Simulation summary

VNbIn<sub>2</sub>O<sub>6</sub> (#148); PET-OMat-S (machine-learned potential) (remark: doubtful: it relaxed to a cell whose proportions differ from the given one's by over 8%); volume 13 Å³/atom